Calculated properties

RaCmCl5 in No. 15 by r2SCAN+rVV10 => effective density of valence states at 300 K 3.2e+19 per cm³, distance to the next valence band of its spin 0.29 eV, distance to the valence top of the other spin 0.21 eV